Simulation summary

DFT (r2SCAN) predicts that an O vacancy holding one H in amorphous InGaZnO4 of low density (5.53 g/cm³) (charge +1, with H bonded to In at 1.73 Å, and 2.27 Å from the nearest O) (remark: a learned potential made the glass; this method's wavenumbers just missed their lab check) has a highest harmonic wavenumber of H of 1763 cm-1 and a Bader charge of H of -0.33 e.